Calculated properties

| compound | symmetry | functional | remark | mean distance from the Li site to its first shell of neighbours [Å] |
|---|---|---|---|---|
| ordered LiIn<sub>0.5</sub>Al<sub>0.5</sub>STe<sub>0.5</sub>Se<sub>0.5</sub> | No. 1 | PBEsol | doubtful: the result may have an error that comes from the set-up or the analysis | 2.502 |